Calculated properties

ringwoodite (dimagnesium silicate), Si on the Mg site (SiMg) | r2SCAN with HSE06 band edges | unpaired electron count at charge +2 0.00 | unpaired electron count at charge 0 0.00 | unpaired electron count at charge -1 1